Calculated properties

Within r²SCAN+rVV10, Sr2CaIn2Bi4 [C2/m] is found to have an unscreened intraband plasma energy of 3.15 eV, a smallest principal Drude plasma energy ħω_p of 1.42 eV, a lowest plasmon energy of 11.21 eV, a solar-weighted absorptance of an optically thick sample of 54 %, a daylight transmittance of a 10 nm film of 29 % and a width of the photon-energy range with hyperbolic dispersion of 0.35 eV. SnN2Te2 [No. 12] was studied in r²SCAN+rVV10, where its volume-normalized absorption cross section of a small nanosphere in water (400–700 nm) equals 7.7 μm²/μm³ and its volume-normalized absorption cross section of a small nanosphere in water (700–1350 nm) equals 1.5 μm²/μm³. Within r2SCAN meta-GGA, SrZnS2 [No. 62] is found to have a modulus of rigidity of 24.3 GPa, a Young's modulus E of 61.7 GPa, a Poisson coefficient of 0.27, a density of 3.80 g cm⁻³, a K of 43.7 GPa and a universal anisotropic index of 0.40. Within r²SCAN+rVV10, Li4PaNp3Te8 [No. 166] is found to have a distance between the nearest lithium and tellurium atoms of 3.03 Å, a distance between the nearest protactinium and tellurium atoms of 3.12 Å and a distance between the nearest neptunium and tellurium atoms of 3.14 Å. Co2O3 [No. 61] was studied in r²SCAN+U, where its mean atoms-in-molecules (AIM) charge on Co equals 1.52 e and its mean atoms-in-molecules (AIM) charge on O equals -1.01 e. La3CuAl [C2/m] was studied in r2SCAN meta-GGA, where its width of the photon-energy range with hyperbolic dispersion equals 0.00 eV and its mean imaginary part of the interband dielectric function from 800 to 2500 nm equals 48. Within r2SCAN meta-GGA, CeIrAl4Si2 [P4/mmm] is found to have a net magnetization of 0.00 μB/atom. Within HSE06 hybrid DFT, AgHg2BSe4 [I-4] is found to have a calculated direct band gap of 0.67 eV, a calculated band gap with SOC of 0.57 eV and a calculated lowest direct energy gap with spin–orbit effects of 0.57 eV. Within r2SCAN meta-GGA, CaBi2IrO8 [Cmmm] is found to have a magnitude of the spin contribution to the iridium magnetic moment in the presence of SOC of 0.59 μ_B. CsV3Br12 [R3c] was studied in r²SCAN+U+rVV10, where its volume per atom equals 44.3 Å3/atom. Within r²SCAN+SOC, Au3VSe4 [No. 215] is found to have a spin-orbit split-off energy of 0.048 eV, a valence-band spin splitting Δv of 0.00 meV and a conduction-band spin splitting of 0.00 meV. Within r²SCAN+rVV10, Nd2B6O10(OH)4·H2O [No. 15] is found to have an electron band mass of 4.00 m_e. Sc6MoBi2 [No. 189] was studied in r2SCAN meta-GGA, where its Re(ε) at 633 nm equals -0.03 and its absorptive part ε2 of the complex permittivity for 633 nm light equals 19. Within r²SCAN+rVV10, Y2Ru [No. 139] is found to have an average Bader volume of Y of 21.2 Å³ and an average Bader volume of Ru of 32.4 Å³. Within r²SCAN+rVV10, CdBrCl [No. 160] is found to have an average Bader volume of Cd of 16.3 Å³, an average Bader volume of Br of 33.7 Å³ and an average Bader volume of Cl of 29.7 Å³. Within r2SCAN meta-GGA, Sr2ZnTiS5 [Cmc21] is found to have an electron band mass of 0.93 m_e. Within r2SCAN meta-GGA, Cu2Au2Zn7 [C2/m] is found to have a distance between the nearest copper and zinc atoms of 2.48 Å and a distance between the nearest gold and zinc atoms of 2.63 Å. PtIn4Ga [I41/amd] was studied in r2SCAN meta-GGA, where its unscreened intraband plasma energy equals 6.06 eV, its lowest plasmon energy equals 12.31 eV, its plasmonic figure of merit −ε′/ε″ at 633 nm equals 0.27, its solar-weighted absorptance of an optically thick sample equals 28 %, its daylight transmittance of a 10 nm film equals 12 % and its width of the photon-energy range with hyperbolic dispersion equals 0.00 eV. Sr2CaSnH2 [No. 63] was studied in r²SCAN+rVV10, where its heat of formation equals -0.74 eV atom⁻¹. Within r²SCAN+rVV10, C9H10Cl2CuN2 [No. 2] is found to have an elastic stiffness C24 of 2.2 GPa, an elastic stiffness C25 of -0.4 GPa, an elastic stiffness C26 of 0.1 GPa, an elastic stiffness C34 of -3.9 GPa, an elastic stiffness C35 of 0.6 GPa and an elastic stiffness C36 of -0.6 GPa. La5Sb4S [No. 71] was studied in r²SCAN+rVV10, where its occupied Sb 5p band centre relative to EF equals -2.18 eV, its number of 3p electrons per sulfur atom in filled states equals 4.7 and its occupied S 3p band centre relative to EF equals -4.15 eV. Within r2SCAN meta-GGA, La4MgZn [P4/mmm] is found to have a volume per atom of 32.0 Å3/atom. ZnBeTe2 [No. 8] was studied in r²SCAN+rVV10 shifted to the HSE06 gap, where its index of refraction for 589 nm light polarized perpendicular to the bc-plane equals 2.86, its n (E ∥ b, λ = 589 nm) equals 2.86 and its refractive index nc at 589 nm equals 2.89. Within r²SCAN+U, MnV2SbO8 [No. 65] is found to have an elastic stiffness C11 of 471 GPa, an elastic stiffness C12 of 23.7 GPa, an elastic stiffness C13 of 151 GPa, an elastic stiffness C22 of 506 GPa, an elastic stiffness C23 of 175 GPa and an elastic stiffness C33 of 425 GPa.